Cu_5 on Si(111) terminated with 1 ML CH3, counted as one CH3 per top Si atom, most stable cluster geometry obtained, surface reaction not included by r²SCAN+rVV10 (remark: this method missed its lab check; may include a change of the surface itself) -> formation energy per atom relative to the bulk metal 2.07 eV, per-atom atomization energy of the supported cluster, to free atoms and the bare surface 2.07 eV, fragmentation energy, N → 3 + 2 atoms, both fragments adsorbed 2.34 eV
Cu native-oxide surrogate, Cu2O(100) with 5.6 bridging OH per square nanometer, reaction [C4H9S]* + MoCl5 → Cl* + [C4H9S]MoCl4 at a full inhibitor layer of butanethiol (bound by BuSH + OH* → C4H9S* + H2O; 5.6 per nm²), 1.43 nm² supercell, gas pressure 10 Pa by transition-state theory on rev-vdW-DF2//r²SCAN+rVV10 (remark: not checked against measurements; a higher saddle may lie on the way; a surface atom is drawn up, over an unknown barrier; from a constrained structure, not a true saddle; includes a rearrangement of the surface; the adsorbed precursor is ionized, so this holds only at about one per cell; the top may be a constrained point on the way into the layer; with estimated vibrations) -> activation energy of the reaction from the adsorbed state, from the local Arrhenius slope at 400 °C 2.90 eV, log k (base 10, k in s⁻¹) for the surface reaction from the adsorbed state at 400 °C -8.9
isolated As⁰–Tl⁰ atom pair, lowest electronic state found, relative to the separated-atom limit by scalar-relativistic ωB97M-V (remark: not checked against measurements) -> interaction energy at a separation of 0.8 Å 589.0 eV, interaction energy at a separation of 0.9 Å 361.7 eV, interaction energy at a separation of 1 Å 223.5 eV
cubic indium arsenide [#216], Sn_In at the ISF on the (111) plane, +1 charge state, referenced to the corresponding bulk site on the energetically favored side of the polar fault by HSE06 on r²SCAN geometries (VASP) (remark: not checked against measurements; uncertain by about 0.005 eV from the potential step across the fault) -> E_site at d = 0.4 Å from the fault center (cation-face side, hexagonal layer) 0.015 eV, site energy at 3.1 Å from the fault center toward the anion face (hexagonal stacking) 0.032 eV, site energy ΔE in a cubic stacking environment, 4.0 Å from the centre of the planar defect towards the cation-terminated face -0.001 eV
bare W(110), reaction [C2H3O2]* + Ru(EtCp)2 → EtCp* + [C2H3O2]Ru(EtCp)* (Ru(EtCp)2 = bis(ethylcyclopentadienyl)ruthenium) at a full inhibitor layer of acetic acid (bound by AcOH → C2H3O2* + ½ H2; 7.4 per nm²), less one molecule per cell,, 1.48 nm² cell, gas at 10 Pa by transition-state theory on rev-vdW-DF2//r²SCAN+rVV10 (remark: not checked against measurements; from a constrained structure, not a true saddle; the final products' energy is unknown; with estimated vibrations) -> base-10 logarithm of the per-site net rate in s⁻¹ at 150 °C, assuming no competing reactions -78.1, base-10 logarithm of the per-site net rate in s⁻¹ at 250 °C, assuming no competing reactions -63.6, base-10 logarithm of the per-site net rate in s⁻¹ at 350 °C, assuming no competing reactions -53.6
2H-tungsten disulfide [#194], titanium atom occupying a tungsten lattice site, 2H polytype, at the measured lattice, charge -2, atom: W with 6 S at 2.40 Å, 3.2 Å from the defect by PBEsol ΔSCF on r²SCAN geometries (remark: such values missed their lab check, which had only other elements) -> ΔEB(W 4f) relative to the perfect crystal -1.00 eV
tetragonal divanadium hydride [#141], after r2SCAN structural relaxation by HSE06 -> Sharvin conductance per unit area through the (001) plane 0.934 ×10¹⁵ S/m², Sharvin conductance per unit area through the (100) plane 0.960 ×10¹⁵ S/m², Sharvin conductance per unit area through the (110) plane 0.941 ×10¹⁵ S/m², Sharvin conductance per unit area through the (101) plane 0.940 ×10¹⁵ S/m², Sharvin conductance per unit area through the (111) plane 0.949 ×10¹⁵ S/m²
gas-phase dissociative ionization e⁻ + SeMeBr → SeMe + Br⁺ + 2 e⁻ by r²SCAN-D4//ωB97X-D3(BJ) (remark: not checked against measurements) -> 0 K thermochemical limit for the reaction 14.04 eV
CHCHCH adsorbed on Al/Co-terminated CoAl(110) by r²SCAN+rVV10//rev-vdW-DF2 (remark: the same calculation in rev-vdW-DF2 missed its lab check; the slab's lower magnetic state isn't used) -> ΔE_form (ref. CH4(g) and H2(g)) 3.34 eV
a Si dangling bond (backed by three Si) near the interface of HfO2/SiO2 on Si(001), 0.6 Å into the Si from interface 4, the lower (001) face of Si against SiO2, total charge 0, reaction: Si-H + H2O → Si-OH + H2 by RPBE (remark: one path at one site in one model; an end point may not be fully relaxed; the path dips below its start; the products have a lower arrangement; not checked against measurements) -> energy change of the reaction (products minus reactants) -0.07 eV
bare monoclinic HfO2(-111), reaction SiMe3(NMe2) → SiMe3* + NMe2* (dissociative adsorption), 1.31 nm² cell by r²SCAN+rVV10 (remark: this method missed its lab check on barriers) -> Ea (relative to the adsorbed state) 0.44 eV, apparent barrier referenced to separated reactants -0.97 eV, reverse barrier 0.52 eV, overall barrier height, largest energy difference between any state and a later, higher one 0.44 eV
InGaZnO4 in a low-density amorphous state at 5.24 g/cm³, O atom (bonded to 2 Ga and 1 Zn; 3.42 Å from the defect) at an O vacancy (charge 0; the missing O was bonded to 2 Ga and 1 Zn; nearest metals Ga at 1.7 Å, Ga at 1.8 Å, Zn at 1.9 Å, Zn at 2.9 Å and Zn at 3.6 Å) by r²SCAN (remark: such values missed their lab check; a learned potential made the glass) -> C_Q(¹⁷O) -3.80 MHz, asymmetry parameter of the nuclear quadrupole interaction 0.77